Computed values

Calculations on Y8Ge3PS4 (space group R-3m) with DFT-r2SCAN yield a ρλ figure of merit along the worst transport axis of 42.4 ×10⁻¹⁶ Ω m².